At the r²SCAN level, NbPd₆Sb in P4/mmm, #123 shows a reflectance (λ = 450 nm) of 55 %, a reflectance (λ = 550 nm) of 60 %, a reflectance (λ = 633 nm) of 59 % and a reflectance (λ = 650 nm) of 59 %.

According to r²SCAN, InRhTm₄ in F4̄3m, #216 has a reflectance (λ = 450 nm) of 56 %, a reflectance (λ = 550 nm) of 47 %, a reflectance (λ = 633 nm) of 50 % and a reflectance (λ = 650 nm) of 52 %.

According to r²SCAN, La2Rh3InAs4 in P-4m2 has a reflectance (λ = 450 nm) of 44 %, a reflectance (λ = 550 nm) of 46 %, a reflectance (λ = 633 nm) of 46 % and a reflectance (λ = 650 nm) of 47 %.

At the r²SCAN level, CS₂Ti₆ in C2/m, #12 shows a reflectance (λ = 450 nm) of 50 %, a reflectance (λ = 550 nm) of 53 %, a reflectance (λ = 633 nm) of 54 % and a reflectance (λ = 650 nm) of 55 %.

At the r²SCAN level, GePV₆ in Pm3̄, #200 shows a reflectance (λ = 450 nm) of 59 %, a reflectance (λ = 550 nm) of 61 %, a reflectance (λ = 633 nm) of 60 % and a reflectance (λ = 650 nm) of 60 %.

At the r²SCAN level, ScNiAuZn in F-43m shows a reflectance (λ = 450 nm) of 43 %, a reflectance (λ = 550 nm) of 52 %, a reflectance (λ = 633 nm) of 58 % and a reflectance (λ = 650 nm) of 60 %.

According to r²SCAN, CaNiSi2 in R-3m has a reflectance (λ = 450 nm) of 35 %, a reflectance (λ = 550 nm) of 37 %, a reflectance (λ = 633 nm) of 39 % and a reflectance (λ = 650 nm) of 40 %.

According to r²SCAN, Hf₃Zn in Pm3̄m, #221 has a reflectance (λ = 450 nm) of 55 %, a reflectance (λ = 550 nm) of 64 %, a reflectance (λ = 633 nm) of 64 % and a reflectance (λ = 650 nm) of 64 %.